{"formula": "Si vacancy with added 3 H near the interface of pseudomorphic Si0.5Ge0.5 on Si(001)", "case": "3.4 Å into the Si from interface 1", "xc": "HISS", "remark": "one site in one model; the same calculation in HSE06 missed its lab check", "transition level above valence band of Si0.5Ge0.5 (0/-1) [eV]": 0.70}
{"formula": "threefold-coordinated Ge with two Si and one Ge neighbours and an unpaired dangling bond, near SiO₂ on relaxed Si₀.₅Ge₀.₅(001)", "case": "0.6 Å into the Si0.5Ge0.5 from interface 2", "xc": "TASK", "remark": "one site in one model; the same calculation in HSE06 failed its lab check on Si and SiC", "transition level above valence band of Si0.5Ge0.5 (0/-1) [eV]": 0.35}